Computed values

* SnAlSe in P4/nmm: MACE-MPA-0 (machine-learned potential) (remark: without LO-TO splitting) highest zone-center phonon 187 cm⁻¹
* Y2Ni2Te in P-6m2: DFT-PBEsol (remark: without LO-TO splitting) highest zone-center phonon 260 cm⁻¹
* AgAlS2 in P3m1, -0.5% isotropic strain within the (10-10) plane: hybrid DFT (HSE06) (remark: without LO-TO splitting) highest zone-center phonon 451 cm⁻¹
* TiTaMoAl in Pmmm: hybrid DFT (HSE06) (remark: without LO-TO splitting) highest zone-center phonon 372 cm⁻¹